Calculated properties

Al2B4N5As (Cm), neutral Al vacancy (site 1 of 2), 24-atom cell, from the pure elements by HSE06 (remark: doubtful: it includes the strain energy of another functional's geometry) => ΔEf 4.92 eV
BaScP (barium scandium phosphide) (P4/nmm, #129), neutral V_{Sc} defect, relative to the pure elements, supercell of 24 atoms by r²SCAN => ΔEf 1.04 eV
Ba2SrTaO6 (P21/c) by MS-B86bl => near-Fermi-level density of states (DOS, window half-width ≈ 0.4 eV) 0.972 states/eV per atom
Ti-Ru-Rh-Al compound TiRuRhAl (F-43m, #216), (1 1 0) face, t_film = 6.4 Å by WC => vacuum work function 4.55 eV
stannite Cu2ZnSnS4 by CAM-B3LYP => computed widest band gap in the vicinity of the Fermi level 4.026 eV, computed ε(lowest unoccupied) − ε(highest occupied) 4.026 eV
La3YSb4 (Cmmm), Lu substituting for Y, 1 in 4 by r2SCAN+SOC => near-Fermi-level density of states (DOS, window half-width ≈ 0.4 eV) 0.125 states/eV per atom
VPdS2 (vanadium palladium sulfide) (P-6m2, #187), (11-20) face, t_film = 9.2 Å by WC => near-Fermi-level density of states (DOS, window half-width ≈ 0.2 eV) 0.592 states/eV per atom
V-Ni-Ga compound VNi14Ga (P4/mmm, #123), neutral H_{i} defect, 32-atom simulation cell by r2SCAN+rVV10 (remark: doubtful) => near-Fermi-level density of states (DOS, window half-width ≈ 0.4 eV) 0.946 states/eV per atom, near-EF spin polarization -61.90 %, net spin magnetization integrated over the cell 12.06 Bohr magnetons, max. atomic spin moment ms 0.931 Bohr magnetons
InGa2As2Sb (Cm, #8) by PBEsol => G_VRH 32.33 GPa, Hill Young's modulus EH 81.75 GPa, Poisson's ratio (Voigt–Reuss–Hill average) 0.264, calculated Vickers hardness (empirical relation) 4.883 GPa, speed of sound (longitudinal, polycrystalline) 4.271 km s⁻¹, speed of sound (shear waves, polycrystal) 2.418 km s⁻¹
Co-Al compound CoAl12 (Im-3, #204) by EAM (force field) => G_VRH 22.06 GPa, Hill Young's modulus EH 59.55 GPa, elastic modulus C11 93.79 GPa, elastic modulus C12 52.28 GPa, elastic modulus C44 22.97 GPa, Poisson's ratio (Voigt–Reuss–Hill average) 0.350
Al3BAsP3 (Cm, #8) by r²SCAN => mh* (harmonic average over directions) 0.301 m_e, G_VRH 61.34 GPa, Hill Young's modulus EH 152.1 GPa, Al3BAs4–Al3BP4 mixing energy (Cm endmembers as reference) -25.51 meV per atom, Poisson's ratio (Voigt–Reuss–Hill average) 0.240, calculated Vickers hardness (empirical relation) 9.262 GPa
Zr-Mn-Rh compound ZrMnRh2 (P4/mmm, #123), neutral Rh_{Mn} defect, relative to the pure elements, supercell of 32 atoms by r²SCAN (remark: not the ground state) => ΔEf 0.59 eV
BeTi (Pm-3m), neutral Be vacancy, 64-atom cell, Be-rich by r2SCAN+D3(BJ)-ATM => ΔEf 1.88 eV
FeIrO4 (I41md), Mn substituting for Fe, 1 in 4 by vdW-DF-cx (remark: doubtful: it includes the strain energy of another functional's geometry) => ΔE_sub -0.85 eV
Ni2AgIn2 (P-3m1), (10-10) surface, 11.2 Å film by HISS (remark: doubtful: it includes the strain energy of another functional's geometry) => specific surface energy 1.33 J m-2
Mn-Co compound Mn3Co (P4/mmm, #123) by PBEsol (remark: doubtful) => atomic volume 11.0 Å^3/atom
Cu2ZnSnSe4 (I-42m), Cl substituting for Se, 1 in 16 by HSE06 => computed ε(lowest unoccupied) − ε(highest occupied) 0.000 eV
La5PAs4 (Immm), (100) surface, 8.6 Å film by r²SCAN => computed smallest direct gap 0.449 eV
Sn4PtS2Se8 (P3m1, #156) by r2SCAN+rVV10 => a-axis lattice constant 3.768 Å, c 29.98 Å
KGdTe2 (R-3m) by r²SCAN => formation energy from the elements -1.65 eV atom⁻¹
ordered Hf0.4Zr0.4Ti0.2Se2 (P3m1, #156), neutral Zr_{Hf} defect (site 1 of 2), 45-atom simulation cell by HSE06+D3(BJ) => computed widest band gap in the vicinity of the Fermi level 0.726 eV, computed ε(lowest unoccupied) − ε(highest occupied) 0.726 eV
Rb2SiH5F (I4mm, #107), (1 0 0) face, t_film = 11.4 Å by HSE06 => distance between the top and bottom atomic planes of the slab 10.77 Å, minimum interatomic distance 1.569 Å
CsCl-type IrAl, Zn_{Ir} defect, 1 in every 16 substituted by HSE06 (remark: doubtful: it includes the strain energy of another functional's geometry) => ΔE_sub 2.40 eV
YInO3 (Pnma), (100) surface, 11.6 Å film by vdW-DF-cx (remark: doubtful: it includes the strain energy of another functional's geometry) => specific surface energy 1.45 J m-2
Ca-Fe-Sn compound CaFeSn3 (I4mm, #107), (1 0 0) face, t_film = 9.4 Å by SCAN+rVV10 (remark: doubtful: the cells may differ in a second way, such as a distortion that only some of them made, so their differences needn't come from the stated change) => net magnetic moment μ 0.39 μ_B/atom
ordered Ta0.75Nb0.25Mo (P4/mmm, #123) by HSE06 => near-Fermi-level density of states (DOS, window half-width ≈ 0.4 eV) 0.618 states/eV per atom
SnSi6C (Cm), (010) surface, 7.3 Å film by PBEsol => E_vac − E_VBM 4.58 eV
La2RhAs2 (lanthanum rhodium arsenide) (P6_3/mmc, #194) by PBEsol => near-Fermi-level density of states (DOS, window half-width ≈ 0.4 eV) 0.649 states/eV per atom
Zr-Sc-Nb-Rh compound Zr5ScNbRh5 (P1, #1), dopants far apart by HSEsol (remark: doubtful: it includes the strain energy of another functional's geometry) => pair interaction energy (negative = attractive) -0.125 eV
Ti2SbS (R3m, #160) by r2SCAN+D3(BJ)-ATM => near-Fermi-level density of states (DOS, window half-width ≈ 0.4 eV) 0.630 states/eV per atom
Zr-Ta-Al compound ZrTa2Al4 (I4/mmm, #139), neutral Al_{Zr} defect, 28-atom simulation cell by r²SCAN => near-Fermi-level density of states (DOS, window half-width ≈ 0.4 eV) 0.397 states/eV per atom
Sc-Ta-Cr compound ScTaCr4 (F-43m, #216) by PET-OMat-S (machine-learned potential) => bulk modulus 192 GPa